At the r2SCAN meta-GGA level, Ca<sub>4</sub>Pd<sub>3</sub>Ge (Pmm2) shows a volume of 24.1 Å³/atom.
According to r2SCAN meta-GGA, Mg<sub>3</sub>Ag<sub>8</sub> (C2/m) has a reflectance (450 nm) of 55 %, a reflectance (550 nm) of 87 %, a reflectance (633 nm) of 93 % and a reflectance (650 nm) of 93 %.
At the r2SCAN meta-GGA level, Ca<sub>3</sub>Pd<sub>3</sub>Ge (Cmcm) shows a states at the Fermi level of 0.57 per eV per atom.
At the r2SCAN meta-GGA level, ScTaRh<sub>2</sub>Bi<sub>2</sub> (Pmn2<sub>1</sub>) shows an electrons per atom (filled shells, Bi 6s) of 1.6, a band centre from the valence band top (filled shells, Bi 6s) of -11.72 eV, an electrons per atom (filled shells, Bi 6p) of 3.6 and a band centre from the valence band top (filled shells, Bi 6p) of -3.50 eV.
At the HSE06 hybrid DFT level, BaSrAsBr (R3m) shows a calculated band gap of 1.92 eV.
According to r2SCAN meta-GGA, AgAu2In2 (P4/mbm) has a mean Bader charge (Ag) of 0.05 e, a mean Bader charge (Au) of -0.77 e and a mean Bader charge (In) of 0.75 e.
At the r2SCAN meta-GGA level, U<sub>2</sub>SbO<sub>2</sub> (I4/mmm) shows a states at the Fermi level per eV per atom of its element (U 6d) of 0.13, a states at the Fermi level per eV per atom of its element (U 5f) of 1.52, a states at the Fermi level per eV per atom of its element (Sb 5s) of 0.003, a states at the Fermi level per eV per atom of its element (Sb 5p) of 0.17 and a states at the Fermi level per eV per atom of its element (O 2p) of 0.064.
At the r2SCAN meta-GGA level, NbVMn<sub>2</sub> (Pmma) shows a wavelength (dip in reflectance) of 500 nm and a reflectance (dip in reflectance) of 49 %.
According to r2SCAN meta-GGA, Sc<sub>6</sub>UO<sub>12</sub> (R-3) has an energy above hull of 7 meV/atom, a cohesive energy of 7.09 eV/atom, a density of 5.14 g/cm³ and a formation energy with spin-orbit coupling of -3.754 eV/atom.
According to r2SCAN meta-GGA, Sc<sub>4</sub>BiP<sub>3</sub> (P6<sub>3</sub>/mmc) has a states at the Fermi level of 0.28 per eV per atom.
At the r2SCAN meta-GGA level, Na<sub>2</sub>NpSnS<sub>4</sub> (P2/m) shows an electrons per atom (filled shells, S 3p) of 4.7 and a band centre from the valence band top (filled shells, S 3p) of -2.91 eV.
At the r2SCAN meta-GGA level, WNi14Zn (P4/mmm) shows a mean Bader charge (W) of 0.78 e, a mean Bader charge (Ni) of -0.08 e and a mean Bader charge (Zn) of 0.39 e.
According to r2SCAN meta-GGA, Er2Al3Ge4 (Cmce) has an electrons per atom (filled shells, Er 5d) of 2.2, a band centre from the Fermi level (filled shells, Er 5d) of -3.47 eV, an electrons per atom (filled shells, Al 3p) of 1.9, a band centre from the Fermi level (filled shells, Al 3p) of -5.48 eV, an electrons per atom (filled shells, Ge 4s) of 1.3 and a band centre from the Fermi level (filled shells, Ge 4s) of -8.96 eV.
According to r2SCAN meta-GGA, Sc<sub>2</sub>NiB<sub>6</sub> (Pbam) has a shear modulus of 171 GPa, a Young's modulus of 404 GPa, a Poisson ratio of 0.18, a density of 4.30 g/cm³, a hydrostatic bulk modulus of 206 GPa and a universal anisotropy index of 0.29.
According to r2SCAN meta-GGA, ScAu<sub>3</sub>Al (C2/m) has a unscreened plasma energy of free electrons of 4.49 eV, a least unscreened plasma energy over polarisations of 2.87 eV, a lowest plasmon of 11.79 eV, a plasmonic quality −ε1/ε2 at 633 nm of 0.08, a sunlight absorbed by an opaque piece of 40 % and a daylight through a 10 nm film of 21 %.
At the r²SCAN+U shifted to the HSE06 gap level, InVF<sub>3</sub> (Pm-3m) shows a refractive index at long wavelengths of 1.91, an electronic permittivity of 3.63, a refractive index at 589 nm of 1.97, an onset of direct absorption at 1 per μm of 3.32 eV, a calculated onset above band gap of 1.04 eV and an onset of direct absorption at 10 per μm of 4.41 eV.